Simulation summary

According to LAK, Br₂Cu₆FI₃ (P31m) (remark: doubtful: it includes the strain energy of another functional's geometry) has an energy of mixing from Cu2BrI and Cu2FI in the P3m1 structure of 2.239 meV/atom.